Calculations on tetragonal (P42/nmc) Hf0.5Zr0.5O2 with Si on 6.25% of the cation sites (clamped to the polar phase's (001) plane at +2% biaxial strain, in its own lowest orientation, one quasi-random Hf15Zr15Si2O64 cell) with GGA-PBEsol (remark: not checked against measurements; the tetragonal cell is distorted, and is tetragonal only on average) yield a one third of the trace of the optical dielectric tensor of 5.08. Calculations on an O atom (bonded to 2 In and 2 Zn at 1.91 to 2.27 Å) in InGaZnO4 (amorphous, low density, 5.53 g/cm³) (sample 4, generated by quenching, no defect introduced) with HSE06 on r2SCAN geometries (remark: such values missed their lab check; a learned potential made the glass) yield a ¹⁷O NMR quadrupolar coupling parameter C_Q of 3.64 MHz. Calculations on an ordered monolayer of the thiol C8H18S (R-SH → RS* + H*, R = octyl, H* on a surface anion) on bare rutile SnO2(110) (coverage 4.66 molecules nm⁻², 2 per surface cell) with optB88-vdW on rev-vdW-DF2 geometries (remark: not checked against measurements; sensitive to the slab's thickness; the slab's gap closes, so charge may pass between its sides) yield an energy of reaction per attached molecule starting from the unfunctionalised substrate and the gas (negative if downhill) of -2.14 eV. With r2SCAN-D4//ωB97X-D3(BJ), we obtain for the gas-phase dissociative ionization e⁻ + TeCl(NEtMe) → TeCl + NEtMe⁺ (rearranged) + 2 e⁻ (remark: not checked against measurements) a thermodynamic energy threshold E_thr at 0 K of 7.14 eV. Calculations on an O atom (bonded to 2 In and 1 Zn; to 2 In and 2 Zn without the defect; 2.28 Å from the defect) at an O vacancy holding one H (charge +1; as H on metal; the missing O was bonded to 1 In, 1 Ga and 1 Zn; nearest metals Zn at 1.8 Å, Ga at 2.0 Å, In at 2.7 Å, Zn at 3.3 Å and Zn at 3.4 Å) in amorphous In-Ga-Zn oxide (In:Ga:Zn = 5:1:6) with HSE06 on r2SCAN geometries (remark: such values missed their lab check; a learned potential made the glass) yield a ¹⁷O NMR quadrupolar coupling parameter C_Q of 5.23 MHz. Calculations on the reaction Ru(PhEt)(Et-chd) → Ru(PhEt)* + Et-chd* (Ru(PhEt)(Et-chd) = (1-ethyl-1,4-cyclohexadiene)(ethylbenzene)ruthenium) at a full inhibitor layer of 3-hexyne (bound by hexyne → C6H9* + ½ H2; 2.8 per nm²), less one molecule per cell, on bare TiN(100) surface (1.78 nm² periodic slab model) with rev-vdW-DF2//r2SCAN+rVV10 (remark: not checked against measurements; a spectator ligand has slipped on or left its metal; from a constrained structure, not a true saddle) yield an energy of the transition state with respect to the separated reactants of 1.50 eV, an E_TS − E_IS, with the adsorbed state as initial state (IS) of 2.35 eV and an inhibitor-induced shift in transition-state energy (inhibited minus uninhibited surface, each at its best site) of 1.10 eV. With r2SCAN+rVV10, we obtain for the reaction SiCl4(g) + H* → SiCl3* + HCl(g) (exchange with a surface group; the two bonds swap partners) at a surface Ge atom on H-covered Ge(110) (1.36 nm² cell) a ΔE_ZPE of adsorption, prior to reaction of 0.01 eV and a ZPE(separated products) − ZPE(separated reactants) of -0.04 eV. Calculations on the reaction N-H* + HfCl4 → N-HfCl3* + HCl at a full inhibitor layer of pivalic acid (bound by tBuCOOH + NH2* → C5H9O2* + NH3; 3.4 per nm²) on NH2/NH-terminated amorphous Si3N4 (4.3 NH2/nm², 4.3 NH/nm²) (10 Pa gas pressure, 1.16 nm² cell) with transition-state theory on optB88-vdW//r2SCAN+rVV10 (remark: not checked against measurements; from a constrained structure, not a true saddle; its edge-sharing tetrahedra may be unusually reactive; one patch of a glass that a learned potential made; the final products' energy is unknown; the slab has a lower form; with estimated vibrations) yield a log10 of the net rate per site in s⁻¹ at 150 °C, for this reaction in the absence of competing ones of -40.7, a log10 of the net rate per site in s⁻¹ at 250 °C, for this reaction in the absence of competing ones of -33.3 and a log10 of the net rate per site in s⁻¹ at 350 °C, for this reaction in the absence of competing ones of -28.2. With rev-vdW-DF2, we obtain for bulk solid Ni(C5H5)2 (molecular crystal, sp. gr. P21/c, Z_prim = 2, one ordered configuration of the disordered crystal) an average nickel–carbon bond length of 2.174 Å, a shortest intermolecular C···H distance of 2.72 Å, a shortest nonbonded H...H distance between molecules of 2.38 Å, a shortest nonbonded C...C distance between molecules of 3.52 Å and a shortest intermolecular Ni···C distance of 4.34 Å. Calculations on [ZrCl(OH)3(H2O)2](aq) (singlet state, distorted octahedral geometry) with ωB97M-V/SMD//B3LYP-D4 with no outer waters yield a net atomic charge of zirconium from intrinsic atomic orbitals of 1.62 e, an intrinsic atomic orbital (IAO) partial charge of the Cl ligand of -0.60 e, an average IAO charge per water ligand of 0.16 e, a mean IAO charge of the hydroxo ligands of -0.45 e and an IAO partial charge of the most positively charged hydrogen atom of 0.437 e. Calculations on interstitial P in zinc-blende GaP (F-43m) (charge 0, spin 1/2, about Cs symmetry, nucleus: P with 1 P at 2.10 Å and 1 Ga at 2.24 Å, part of the defect and with the most spin) with HSE (remark: the isotropic part lacks core polarization) yield a smallest-magnitude principal value of the ³¹P hyperfine tensor of -126 MHz, a ³¹P principal hyperfine coupling constant (intermediate in magnitude) of -129 MHz and a ³¹P HFC A_zz (principal value of largest magnitude) of 456 MHz. Calculations on a neutral Ru atom interacting with a neutral Rh atom in vacuum (lowest-energy state found, with respect to the isolated atoms) with scalar-relativistic MP2 (remark: not checked against measurements; less sure, as one determinant describes the pair poorly) yield an interaction energy at a separation of 2 Å of -1.914 eV.